crystal & system & functional & remark & energy relative to AbbA BcAbC stacking [meV per unit cell] & interlayer distance between facing atomic planes [Å] \\
\hline
parallel bilayer of Bi2Se3 on InSe in AbbA AbCaB stacking & stacking listed bottom to top, anions in uppercase, layers strained to a common in-plane lattice constant & rev-vdW-DF2 & not checked against measurements; sensitive to the choice of valence shells & 98.48 & 3.671 \\